First-principles data

We ran RPBE on rescaled r2SCAN geometries on a free-standing 0.98 nm thick (100) film of PtAl (P213) (8 atomic layers, both faces Al/Pt-terminated and cut 0.92 Å above the next Al/Pt layer) (remark: this method missed its lab check on elements' work functions) and found that its work function is 4.39 eV.
When amorphous gallium zinc oxide (Ga:Zn = 1:1 in atomic ratio) with interstitial hydrogen (model 7 (162 atoms/cell)) is calculated with HSE06 (relaxed in HSE06) + transition-state theory with r2SCAN prefactors (remark: a learned potential made the glass; the activation energy is too high, to judge by measurements), the log10 of the defect's diffusivity in cm²/s (charge +1, at 100 °C) is -18.9, the log10 of the defect's diffusivity in cm²/s (charge +1, at 200 °C) is -15.2, the log10 of the defect's diffusivity in cm²/s (charge +1, at 300 °C) is -12.8 and the log10 of the defect's diffusivity in cm²/s (charge +1, at 400 °C) is -11.1.